{"compound": "ordered Sc0.125Al0.875N", "space_group": "Cm", "system": "tungsten replacing aluminum (W_Al), an ordered alloy, on the 2a site with 4 N neighbours at a mean 1.91 Å", "method": "HSE06", "zero phonon line (electron capture at charge +2) [eV]": 2.90, "relaxation energy (electron capture at charge +2) [eV]": 0.75, "mean phonon energy (electron capture at charge +2) [meV]": 88, "lower bound on the Huang Rhys factor (electron capture at charge +2)": 8.5, "classical barrier to nonradiative capture (electron capture at charge +2) [eV]": 1.55, "emission peak if radiative (electron capture at charge +2) [eV]": 2.15}
{"compound": "self-trapped-hole peroxide state (q = +2) in a-In-Ga-Zn-O with In:Ga:Zn = 1:3:6", "system": "on atoms within a few Å of an O site at the top of the valence band, originally bonded to Zn at 1.96 Å, Zn at 1.96 Å, Zn at 2.02 Å, Zn at 2.04 Å", "method": "r2SCAN", "remark": "a learned potential made the glass; not checked against measurements, and a related check on crystals missed; a single hole may be bound too weakly; one site in one model; a lower form of another sort isn't counted", "transition level below conduction band (+2/+1) [eV]": 1.22, "transition level above valence band (+2/+1) [eV]": 0.13}
{"compound": "ditantalum silicide (Ta2Si)", "space_group": "I4/mcm", "system": "exchange of a host Ta atom with a neighboring Ta vacancy, 2.85 Å jump with fractional vector 0.33, -0.33, 0", "method": "LAK + a wind-force scattering model", "remark": "the same calculation in r2SCAN missed its lab check; its sign is often wrong in transition metals", "electron-wind coefficient K, the wind's effective charge times the resistivity (negative if pushed along the electron flow) (current along the jump) [μΩ cm]": 258}
{"compound": "Ti(NH3)I2* on N/Ti-terminated TiN(100)", "method": "rev-vdW-DF2", "shortest bond from adsorbate Ti to surface N [Å]": 1.94, "shortest bond from adsorbate Ti to surface Ti [Å]": 2.77, "shortest bond from adsorbate I to surface Ti [Å]": 3.03, "Ti-I bond length within the adsorbate [Å]": 2.71, "Ti-N bond length within the adsorbate [Å]": 2.26, "longest N-H bond length within the adsorbate [Å]": 1.03}
{"compound": "BaMgGe", "space_group": "P4/nmm", "system": "r2SCAN structure", "method": "r2SCAN", "remark": "its Fermi surface is small, so slight doping could change this greatly", "product ρλ of resistivity and mean free path (constant mean free path, along a) [×10⁻¹⁶ Ω m²]": 135, "product ρλ of resistivity and mean free path (constant mean free path, along c) [×10⁻¹⁶ Ω m²]": 306, "product ρλ of resistivity and mean free path (constant mean free path, from the conductivity's mean over directions) [×10⁻¹⁶ Ω m²]": 166}
{"compound": "reaction in which H2O2 oxidizes the Si-Si bond of the silicon model cluster SiF3-Si(SiH3)3 in water", "system": "3 further explicit waters, etchant at 1 mol/L, multistep oxidation", "method": "LC-ωPBE-D3(BJ)/SMD//B3LYP-D4", "remark": "this method missed its lab check", "Gibbs energy barrier at 25 °C (largest rise from the reactants or any minimum reached first) [kJ/mol]": 74.5, "log10 of the Eyring rate per bond in s⁻¹ (25 °C, 1 mol/L of etchant)": -0.3}
{"compound": "the reaction CH2CCHCCH2* → CH2CCHCCH* + H* on Al/Ni-terminated NiAl(110)", "method": "harmonic transition-state theory on rev-vdW-DF2", "remark": "this method missed its lab check on barriers", "log10 of the forward rate constant in s⁻¹ (200 °C)": 3.1, "log10 of the forward rate constant in s⁻¹ (300 °C)": 4.9, "log10 of the forward rate constant in s⁻¹ (400 °C)": 6.1, "log10 of the backward rate constant in s⁻¹ (300 °C, per site at unit coverages)": 6.1}
{"compound": "the gas-phase dissociative electron attachment e⁻ + MoO(OH) → Mo(OH) + O⁻", "method": "CCSD(T)//ωB97X-D3(BJ)", "remark": "not checked against measurements; some of this molecule's thresholds have a large triples correction", "thermochemical threshold energy at 0 K [eV]": 5.39}
{"compound": "the gas-phase reaction Mo(iPr-amd)3 + NH3 → Mo(NH2)(iPr-amd)2 + HiPr-amd", "system": "iPr-amd: N,N'-diisopropylacetamidinato", "method": "transition-state theory on PBE0-D3(BJ)", "remark": "not checked against measurements; the saddle lies below the separated products; a ground state's spin is unsure; the barrier from the reactants' complex may be much higher", "log10 of the rate per molecule in s⁻¹ under 100 Pa of the co-reactant (200 °C)": -0.9, "log10 of the rate per molecule in s⁻¹ under 100 Pa of the co-reactant (300 °C)": 0.1, "log10 of the rate per molecule in s⁻¹ under 100 Pa of the co-reactant (400 °C)": 0.4}
{"compound": "[Cr(NH3)2(OH)(H2O)3]²⁺ dissolved in water", "system": "octahedral, quartet", "method": "ωB97M-V/SMD//B3LYP-D4 with 12 explicit outer waters", "total intrinsic atomic orbital charge on the outer waters [e]": 0.39}
{"compound": "aqueous cleavage of the B-O bond of B(OH)2-OPO(OH)2 (a cluster model of borophosphosilicate glass) by HF2⁻", "system": "3 further explicit waters, etchant at 1 mol/L, associative path", "method": "LC-ωPBE-D3(BJ)/SMD//B3LYP-D4", "remark": "this method missed its lab check; the change with temperature is unreliable", "log10 of the Eyring rate per bond in s⁻¹ (80 °C, 1 mol/L of etchant)": 7.5}
{"compound": "bare C54-TiSi2(001) vs. a-HfO2 (6.7 OH/nm²)", "system": "initial uptake of tetrakis(dimethylamido)hafnium after the inhibitor butanal (100 Pa; a layer with a one-molecule gap in each cell wherever it stays), precursor at 10 Pa", "method": "transition-state theory on optB88-vdW//r2SCAN+rVV10 (no better than guessing on published processes)", "remark": "r2SCAN+rVV10 missed its lab check on sticking probabilities; first steps on ideal surfaces, not a film's selectivity; one patch of a glass that a learned potential made; the slab has a lower form; this approach missed its lab check on selectivity; uptake on HfO2 is rough; uptake on TiSi2(001) is rough", "log10 of the uptake rate on TiSi2(001) over that on HfO2 (250 °C)": -11.1}
{"compound": "gamma-Ni31Si12", "method": "rev-vdW-DF2", "harmonic enthalpy of formation at 298 K [eV/atom]": -0.475}
{"compound": "isolated neutral Br–Rb atom pair", "system": "lowest electronic state found, relative to the separate atoms", "method": "scalar-relativistic CCSD(T)", "remark": "not checked against measurements", "interaction energy (0.6 Å apart) [eV]": 1139.8, "interaction energy (0.7 Å apart) [eV]": 651.6, "interaction energy (0.8 Å apart) [eV]": 402.9, "interaction energy (0.9 Å apart) [eV]": 263.8, "interaction energy (1 Å apart) [eV]": 178.3, "interaction energy (1.1 Å apart) [eV]": 121.7}
{"compound": "O-deficient orthorhombic Pca2_1 ZrO2 with uncompensated vacancies on 4.69% of the O sites", "system": "stress-free, Zr32O61 cell", "method": "r2SCAN+rVV10", "volume per cation site [Å³]": 33.70, "mean polar displacement of the anions from their fluorite sites [Å]": 0.318}
{"compound": "adlayer of EtCp on Al-terminated RuAl(100)", "system": "1.61 nm² cell", "method": "optB88-vdW//rev-vdW-DF2", "remark": "not checked against measurements", "mean formation energy per adsorbate (5.6 per nm², against CH4(g) and H2(g)) [eV]": 6.64}
{"compound": "CHOH* → CH* + OH* on Al/Co-terminated CoAl(110)", "method": "optB88-vdW//rev-vdW-DF2", "remark": "not checked against measurements", "reaction energy (each species adsorbed separately) [eV]": -1.24}
{"compound": "shorted metal-ferroelectric-metal structure of Pca2_1 Hf0.5Zr0.5O2(001) with W(110) as top and bottom electrodes", "system": "8 cation planes thick, ordered alloy, bcc W strained to fit the film, abrupt single-domain model, polarization counted from cubic fluorite, with 1 O removed for each outermost cation at its top interface, polarized away from the top interface, planes counted from the interface that the polarization points away from", "method": "r2SCAN+rVV10", "remark": "not checked against measurements", "density of states at the Fermi level in cation plane 7 [per eV per cation]": 0.0075, "density of states at the Fermi level in cation plane 8 [per eV per cation]": 0.19}
{"compound": "elementary step chain-C6* → CCCCC* + C* on NbSi2(10-12) (Si termination)", "system": "chain-C6: a chain of bare carbon atoms", "method": "rev-vdW-DF2", "remark": "not checked against measurements", "reaction energy (each species adsorbed separately) [eV]": 0.74}
{"compound": "an adlayer of CHC on Si-terminated tetragonal MoSi2(112)", "system": "1.24 nm² cell", "method": "rev-vdW-DF2", "remark": "not checked against measurements; the surface itself rearranges", "mean formation energy per adsorbate (9.7 per nm², against CH4(g) and H2(g)) [eV]": 3.27, "mean formation energy per adsorbate (12.1 per nm², against CH4(g) and H2(g)) [eV]": 3.61}
{"compound": "gaseous MgH(NEtMe)", "system": "name: (ethylmethylamido)hydridomagnesium", "method": "r2SCAN-D4//ωB97X-D3(BJ)", "remark": "not checked against measurements", "vertical ionization energy [eV]": 7.26, "adiabatic ionization energy [eV]": 7.00, "adiabatic electron affinity [eV]": 0.35, "anion vertical detachment energy [eV]": 1.00}
{"compound": "aqueous conversion of [CrF(OH)3(H2O)2]⁻ (octahedral, quartet) to [CrF(OH)3(H2O)]⁻ (square pyramidal, quartet)", "system": "balanced by liquid water", "method": "ωB97M-V/SMD//B3LYP-D4 with no outer waters", "remark": "not checked against measurements", "standard Gibbs energy change at 25 °C [kJ/mol]": 18.6}
{"compound": "β-silicon nitride", "system": "iron replacing silicon (Fe_Si), charge -2, 4 unpaired electrons, no free-carrier scattering, 1e20 defects/cm³", "method": "PBEsol (partly with r2SCAN force constants) + T-matrix and Boltzmann transport", "remark": "the same calculation in r2SCAN missed its lab check on dopants that give free carriers; leaves out scattering by the defect's spin or reorientation; this method makes the pure crystal's conductivity far too high; sensitive to a small gap between the defect's levels", "mean phonon-defect scattering rate from the mass change alone (2 THz) [ns⁻¹]": 0.17, "mean phonon-defect scattering rate from the mass change alone (3 THz) [ns⁻¹]": 1.2, "mean phonon-defect scattering rate from the mass change alone (4 THz) [ns⁻¹]": 3.2, "mean phonon-defect scattering rate from the mass change alone (6 THz) [ns⁻¹]": 32, "mean phonon-defect scattering rate from the mass change alone (8 THz) [ns⁻¹]": 38, "mean phonon-defect scattering rate from the mass change alone (12 THz) [ns⁻¹]": 33}
{"compound": "gas-phase dissociative electron attachment e⁻ + VO(OiPr)3 → V(OiPr)3 + O⁻", "method": "r2SCAN-D4//ωB97X-D3(BJ)", "remark": "not checked against measurements", "thermochemical threshold energy at 0 K [eV]": 5.36}
{"compound": "amorphous InGaZnO4 quenched at 270 K/ps", "system": "In atom (bonded to 4 O; to 5 O without the defect; 3.97 Å from the defect) at an O vacancy holding two H (charge +2; as one H on metal and a hydroxyl; the missing O was bonded to 2 Ga and 1 Zn; nearest metals Ga at 1.8 Å, Zn at 1.9 Å, Ga at 2.4 Å, In at 2.8 Å and Zn at 3.6 Å)", "method": "HSE06 on r2SCAN geometries", "remark": "such values missed their lab check, which had only other elements; a learned potential made the glass; includes a lasting rearrangement of the glass", "quadrupole coupling C_Q of ¹¹⁵In [MHz]": -291}
{"compound": "bond scission of adsorbed SiCl3CH3 that gives CH3* and SiCl3* on Si-terminated C54-type TiSi2(111)", "method": "optB88-vdW//rev-vdW-DF2", "remark": "the same calculation in rev-vdW-DF2 missed its lab check", "activation barrier from the adsorbed reactant [eV]": 2.26, "energy of the transition state relative to the gas-phase reactant [eV]": 1.75}
{"compound": "interstitially incorporated K in amorphous Ta2N", "system": "relaxed from the largest voids, mean over sites", "method": "r2SCAN", "remark": "a learned potential made the glass", "Bader charge of K (at the easiest hop's saddle) [e]": 0.51, "Bader volume of K (at the easiest hop's saddle) [Å³]": 13.9, "magnetic moment of K (at the easiest hop's saddle) [μB]": 0.0, "distance from K to its nearest atom (at the easiest hop's saddle) [Å]": 2.40}
{"compound": "gaseous RhCl(PF3)", "method": "ωB97M-V//ωB97X-D3(BJ)", "ground-state spin multiplicity": 3}
{"compound": "amorphous phosphosilicate with a 1:8 phosphorus-to-silicon atom ratio (represented by Si32P4O74)", "system": "reaction P-O + H2O → P-OH + H-O of one molecule with one P-O bond, at one 1.54 Å bond picked as typical, with the attacked P bonded to 4 O, and the leaving O to 1 P and 1 Si at an angle of 157° to the bond, with the molecule beside it, before it reacts", "method": "r2SCAN+rVV10", "remark": "the glass is a bond-switching model; other bonds change too", "distance from the attacked P to the leaving O [Å]": 1.53, "distance from the attacked P to the molecule's O [Å]": 2.90, "distance from the molecule's O to the transferred H [Å]": 1.03, "distance from the leaving O to the transferred H [Å]": 3.22}
{"compound": "ZnO(0001) (wurtzite, hydroxylated, bridging OH 5.6/nm²)", "system": "gain peak (mostly the antisymmetric deformation of CH3 bonded to Si) in the infrared difference spectrum (after less before, reacting groups only, field normal to the surface, 20 cm-1 line width) of the step O-H* + SiMe3(NMe2) → O-SiMe3* + HNMe2, 1.1 nm² cell", "method": "r2SCAN+rVV10", "remark": "not checked against measurements; the slab has an unscreened polarization field; the product may have lower forms", "infrared intensity gained (per cell, as that of one line of the same height) [km/mol]": 4.5}
{"compound": "bare NiSi(010), in the setting Pnma, whose b is the shortest axis", "system": "surface Ni atom (bonded to 4 Si, and to C of the adsorbate; 0.2 Å above the adsorbate-free surface's top heavy atom) beside intact adsorbed Mo(CO)6, coverage 0.89 per nm²", "method": "RPBE ΔSCF on r2SCAN+rVV10 geometries", "remark": "its lab check passed, but had no case like this; the thin slab distorts; the surface is metastable, as it has a lower form; its calibration, in a metal, may not carry over; at best metastable, as a reacted form is lower; a bond of the surface opens", "core-level Ni 2p3/2 binding energy (from the Fermi level, calibrated to one measured line) [eV]": 853.64}
{"compound": "AlMe3 adsorbed on the bare (10-10) surface of AlN", "system": "coverage 1.08 per nm², intact", "method": "ωB97M-V//r2SCAN+rVV10", "remark": "not checked against measurements; counts from the monomer, though the vapour can be largely dimers; at best metastable, as a reacted form is lower in r2SCAN+rVV10", "adsorption energy (negative if bound) [eV]": -3.05}